gaseous GaF2(NH2), name: amidodifluorogallium
functional: binary-encounter-Bethe (BEB) theory on G0W0 levels//ωB97X-D3(BJ)
remark: not checked against measurements
total electron-impact ionization cross section at 12 eV: 0.0829 Å²
total electron-impact ionization cross section at 15 eV: 0.402 Å²
total electron-impact ionization cross section at 20 eV: 1.73 Å²
total electron-impact ionization cross section at 30 eV: 3.98 Å²
total electron-impact ionization cross section at 50 eV: 6.38 Å²
total electron-impact ionization cross section at 70 eV: 7.31 Å²

gaseous SiCl3(O2CH), name: trichloro(formato)silane
functional: binary-encounter-Bethe (BEB) theory on G0W0 levels//ωB97X-D3(BJ)
remark: not checked against measurements
total electron-impact ionization cross section at 12 eV: 0.0130 Å²
total electron-impact ionization cross section at 15 eV: 1.39 Å²
total electron-impact ionization cross section at 20 eV: 5.07 Å²
total electron-impact ionization cross section at 30 eV: 10.6 Å²
total electron-impact ionization cross section at 50 eV: 15.5 Å²
total electron-impact ionization cross section at 70 eV: 16.7 Å²

gaseous IrF3(NH2), name: amidotrifluoroiridium
functional: binary-encounter-Bethe (BEB) theory on Hartree-Fock orbitals with an ωB97M-V threshold
remark: not checked against measurements; its ionization threshold is unsure
total electron-impact ionization cross section at 12 eV: 0.0548 Å²

gaseous CHF2CF2, name: 1,1,2,2-tetrafluoroethyl radical
functional: binary-encounter-Bethe (BEB) theory on G0W0 levels//ωB97X-D3(BJ)
remark: not checked against measurements
total electron-impact ionization cross section at 12 eV: 0.0569 Å²
total electron-impact ionization cross section at 15 eV: 0.197 Å²
total electron-impact ionization cross section at 20 eV: 1.03 Å²
total electron-impact ionization cross section at 30 eV: 3.46 Å²
total electron-impact ionization cross section at 50 eV: 6.29 Å²
total electron-impact ionization cross section at 70 eV: 7.53 Å²

gaseous YCl3(OH2), name: aquatrichloroyttrium
functional: binary-encounter-Bethe (BEB) theory on G0W0 levels//ωB97X-D3(BJ)
remark: not checked against measurements
total electron-impact ionization cross section at 12 eV: 0.324 Å²
total electron-impact ionization cross section at 15 eV: 3.16 Å²
total electron-impact ionization cross section at 20 eV: 7.28 Å²
total electron-impact ionization cross section at 30 eV: 12.5 Å²
total electron-impact ionization cross section at 50 eV: 16.6 Å²
total electron-impact ionization cross section at 70 eV: 17.3 Å²

gaseous InF2Br, name: bromodifluoroindium
functional: binary-encounter-Bethe (BEB) theory on G0W0 levels//ωB97X-D3(BJ)
remark: not checked against measurements
total electron-impact ionization cross section at 12 eV: 0.0351 Å²
total electron-impact ionization cross section at 15 eV: 0.890 Å²
total electron-impact ionization cross section at 20 eV: 2.94 Å²
total electron-impact ionization cross section at 30 eV: 5.81 Å²
total electron-impact ionization cross section at 50 eV: 8.69 Å²
total electron-impact ionization cross section at 70 eV: 9.63 Å²

gaseous C7F8, name: octafluorotoluene
functional: binary-encounter-Bethe (BEB) theory on G0W0 levels//ωB97X-D3(BJ)
remark: not checked against measurements
total electron-impact ionization cross section at 12 eV: 0.281 Å²
total electron-impact ionization cross section at 15 eV: 0.913 Å²
total electron-impact ionization cross section at 20 eV: 3.20 Å²
total electron-impact ionization cross section at 30 eV: 9.10 Å²
total electron-impact ionization cross section at 50 eV: 15.8 Å²
total electron-impact ionization cross section at 70 eV: 18.6 Å²